Calculated properties

We ran HISS on a silicon dangling bond back-bonded to three N atoms with an S atom added, near the interface of SiO2 on Si3N4 (6.8 Å into the amorphous Si3N4 from interface 1) (remark: one site in one model; a metastable level in HSE06; a lower structure may be missing; the passivant also bonds to other atoms; the passivant doesn't stay bonded at the defect; the defect moves or rebonds away from this site; its rebonding leaves an atom further out short of a bond; the same calculation in HSE06 missed its lab check) and found that its trap energy ET − EV for the +3/+2 transition, with respect to the a-Si3N4 valence band is 1.41 eV. We ran DD-PBE0 on HSE06 geometries on Pt_Zr in monoclinic zirconium oxide (charge +2, spin 1, about C1 symmetry, nucleus: Zr with 7 O at 2.06 to 2.26 Å, 4.33 Å from the atom with the most spin) (remark: hardly checked against measurements for such a metal; a lower, rearranged state exists; the isotropic part is numerically unsure by about 3 MHz; the isotropic part lacks core polarization) and found that its isotropic hyperfine parameter a for zirconium-91 is -5.51 MHz. When a free-standing wire, 1.18 nm across and running along [2-1-10], of tantalum disilicide (P6_222) (36 atoms per repeat, as Ta12Si24, 300 K, current along the wire) is calculated with RPBE on rescaled r2SCAN geometries (remark: not checked against measurements; partly reconstructed from the ideal cut), the Sharvin conductance is 2.90 G₀, the G_ballistic/A is 0.203 ×10¹⁵ S/m², the ballistic conductance per unit area normalised by its bulk value is 0.549, the conductivity relative to bulk at the same constant relaxation time is 0.242 and the relative contribution of the majority spin channel to the total ballistic conductance is 54 %. When Co_Re at the (0001) I2 stacking fault in rhenium (P6_3/mmc) is calculated with r2SCAN (remark: this method missed its lab check), the change in fault energy per 1% of sites, estimated for a dilute random solid solution is 10.2 mJ/m². We ran PBEsol on an ordered alloy with As on 1 of 16 Cu sites in Cu (Fm-3m) (neutral Cu15As cell of symmetry Im-3m, in tension along [110], other stresses relaxed) and found that its σ_true at 10% tensile strain is 4.33 GPa. When H2O(ad) → OH(ad) + H(ad) on EtCp/Mo(110) (EtCp precoverage 2.3 × 10¹⁴ cm⁻²) (1.75 nm² cell) is calculated with harmonic transition-state theory on rev-vdW-DF2 (remark: this method missed its lab check on clean surfaces' barriers; any barrier to entering the layer is left out), the common logarithm of the reaction probability per surface collision from the gas phase at 300 °C, layer blocking not included is -1.1. When Tc substituting for Ga in CuAu-type In0.5Ga0.5As (In and Ga in alternate (001) planes (the real alloy is mostly random), charge 0, atom: Ga with 4 As at 2.48 to 2.50 Å, 4.1 Å from the defect) is calculated with PBEsol ΔSCF on r2SCAN geometries (remark: such values missed their lab check, which had only other elements; one k-point can split like atoms by about 0.3 eV), the Ga 2p core-level shift (CLS) referenced to the ideal bulk crystal is -0.14 eV. When the O atom (of those within 4 Å) whose 1s level changes most at an O vacancy holding one H (charge +1) in am-Ga2O3 is calculated with LAK ΔSCF on r2SCAN geometries (remark: not checked against measurements; a learned potential made the glass; without the cell's charged background, about 0.2 eV higher per unit of positive charge; some sites include a lasting rearrangement of the glass), the ΔEB(O 1s) relative to the O average in the defect-free film (mean of 24 sites) is 0.40 eV, the minimum ΔEB(O 1s) over 24 sites, referenced to the mean for O in the defect-free film is -1.02 eV and the O 1s BE shift vs. the defect-free film's O mean (highest of 24 sites) is 1.20 eV. We ran rev-vdW-DF2 on an ordered monolayer of the carboxylic acid C7H5F9O2 (R-COOH → RCOO* + H*, R = 1H,1H,2H,2H-perfluorohexyl, H* on a surface anion) on rutile SnO2, clean (110) surface (1.86 molecules per nm², 2 per cell) (remark: this kind of calculation missed its lab check; sensitive to the slab's thickness; such changes were mostly too negative) and found that its work function change upon coating (vacuum level shift, no band bending) is -1.53 eV. When the reaction AlCpCl2* → AlCpCl* + Cl* on Al-terminated NiAl(100) is calculated with harmonic transition-state theory on RPBE//rev-vdW-DF2, the log₁₀ of the surface reaction probability per collision from the gas phase at 300 °C is 0.0. We ran r2SCAN on Sc-segregated Mo(110)/Ru(0001) coincidence interface (substituting on the most compressed Mo site, one solute atom per 1.05 nm², matched at 15:16 surface cells, rotated by 24.7°, Ru strained by 3% and 0.9%) (remark: not checked against measurements; an idealized interface, with no sites tried inside the Ru) and found that its energy change on moving the solute from a substitutional site in bulk Mo to the segregation site is -0.16 eV. We ran ωB97M-V without VV10//ωB97X-D3(BJ) on gaseous SeMe(NEt2) (name: (diethylamido)(methyl)selenium) and found that its permanent dipole moment is 1.63 D. We ran r2SCAN+rVV10 on one Ar atom in amorphous Sc2O3 (at one cell's lowest site, centred 1.22 Å from the nearest atom of the undisturbed glass, closest contact Ar to O 2.65 Å, at rest) (remark: a learned potential made the glass; bonds of the glass change) and found that its argon partial charge from Bader analysis is -0.04 e, its maximum host-atom displacement is 1.82 Å, its energy cost of deforming the glass is 1.41 eV and its ΔE_strain remaining in the host after gas removal is 1.19 eV. We ran HSE06 ΔSCF on r2SCAN geometries on an In atom (with a share of the trapped electrons; neighbours O at 2.12, 2.12, 2.13 and 2.16 Å; nearest metal Ga at 3.07 Å; 2.04 Å from the defect) at an O vacancy (charge 0; the missing O was bonded to 2 In and 2 Ga; nearest metals Ga at 1.6 Å, In at 2.0 Å, In at 2.2 Å, Ga at 2.2 Å and Zn at 3.5 Å) in amorphous In-Ga-Zn oxide (In:Ga:Zn = 2:3:1) (remark: not checked against measurements; a learned potential made the glass) and found that its In 3d chemical shift in binding energy, referenced to the average of all In sites in the defect-free film is -0.23 eV. When an O atom (bonded to 1 Ga and 3 Zn; 3.61 Å from the defect) at interstitial H (charge +1; as a hydroxyl; nearest metals Zn at 2.4 Å, Zn at 2.5 Å, Zn at 2.6 Å, Zn at 2.8 Å and Zn at 2.8 Å) in amorphous Ga-Zn oxide (Ga:Zn = 1:5) is calculated with HSE06 on r2SCAN geometries (remark: such values missed their lab check; a learned potential made the glass), the ¹⁷O quadrupole coupling C_Q (eQV_zz/h) is -1.98 MHz. We ran BEEF-vdW on rev-vdW-DF2 geometries on an ordered monolayer of the alcohol C12H26O (R-OH → RO* + H*, R = dodecyl, H* on a surface anion) on rutile GeO2, clean (110) surface (2.8 molecules per nm², 1 per cell) (remark: not checked against measurements; sensitive to the slab's thickness) and found that its reaction energy per molecule relative to the uncoated surface and gas-phase molecules (negative = favorable) is -1.86 eV. When atomic F on the Si-terminated hexagonal MoSi2(10-11) surface (1.4 F atoms/nm², most stable site) is calculated with BEEF-vdW on rescaled rev-vdW-DF2 geometries (remark: the same calculation in rev-vdW-DF2 missed its lab check on pure metals), the E_ads (F, ref. HF − ½ H2 gas), negative if exothermic is -1.21 eV. When the band of the O-H stretch of weakly hydrogen-bonded OH bonded to Al (one mode per cell) at the reacting site after the step O-H* + SiMe3(NMe2) → O-SiMe3* + HNMe2 on (OH + H)/AlN(10-10) at full coverage (one OH atop each surface Al, one H atop each surface N) (0.9 nm² cell) is calculated with PBEsol (remark: not checked against measurements; the product may have lower forms; rough, from few k-points), the IR band intensity per simulation cell (sum over both field directions parallel to the surface) is 180 km/mol. When an O atom (bonded to 3 In and 1 Zn; 2.92 Å from the defect) at an O vacancy (charge 0; the missing O was bonded to 2 In and 1 Zn; nearest metals In at 1.7 Å, In at 1.9 Å, Zn at 2.0 Å, Zn at 2.9 Å and Ga at 3.6 Å) in amorphous mixed oxide of indium, gallium and zinc in the atomic proportions 2:1:2 is calculated with LAK on r2SCAN geometries (remark: such values missed their lab check; a learned potential made the glass), the ¹⁷O quadrupole coupling C_Q (eQV_zz/h) is -1.25 MHz. When the acetylacetonate complex Ir(acac)(CO)2* splitting into Ir(acac)(CO)* and CO* on Ir(111) precovered to 23.0 B per nm² (1.61 nm² cell, acac: acetylacetonate) is calculated with optB88-vdW//rev-vdW-DF2 (remark: the same calculation in rev-vdW-DF2 missed its lab check on clean surfaces' barriers; the layer has a lower arrangement that the search missed; the barrier may be far too high, as the path may not begin at the reactant's lowest pose; the surface itself rearranges; the search may have missed a lower arrangement of the layer; it binds differently on the clean surface), the transition-state energy relative to that on the clean surface, both referenced to the gas phase is 0.64 eV. When the reaction Si-O + HCl → Si-Cl + H-O of one molecule with one Si-O bond in Si40O40N18C10H14 model of amorphous SiOCN with 11 at.% hydrogen (at one 1.62 Å bond picked for a low transition state, with the attacked Si bonded to 3 O and 1 N, and the leaving O to 2 Si at an angle of 111° to the bond, before the molecule comes) is calculated with r2SCAN+rVV10 (remark: the glass is a bond-switching model), the atoms-in-molecules (AIM) charge on the Si undergoing attack is 3.22 e and the Bader effective charge of the departing O atom is -1.63 e. We ran DD-r2SCAN on Au on Ti's site in rutile TiO2 (P42/mnm) (net spin 1 μB at charge -2 and 0 μB at charge -3, in a metastable form at charge -2) (remark: depends on the cell's size; the host also self-traps holes; a lower state was found; such values missed their lab check) and found that its emission linewidth at 0 K for hole capture by the -3 charge state is 0.42 eV. When the dissociation of adsorbed AlH(CH3)2 into adsorbed AlH(CH3) and CH3 on the Al-terminated θ-CuAl2(001) surface bearing 2.2 hfac per nm² (1.83 nm² cell, hfac: hexafluoroacetylacetonate) is calculated with optB88-vdW//rev-vdW-DF2 (remark: the same calculation in rev-vdW-DF2 missed its lab check on clean surfaces' barriers; the layer rearranges into a lower form than its reference; counts from the reactant's rearranged layer; the search may have missed a lower arrangement of the layer), the forward activation barrier from the adsorbed reactant is 0.22 eV. When HfO2:La,Ta (6.25 and 6.25 cat%, respectively) in the monoclinic P21/c phase (clamped to the polar phase's (001) plane at -2% biaxial strain, in its own lowest orientation, one quasi-random Hf28La2Ta2O64 cell) is calculated with HSE06 on r2SCAN+rVV10 geometries (remark: not checked against measurements), the energy referenced to the polar Pca21 film is -36.9 meV per formula unit.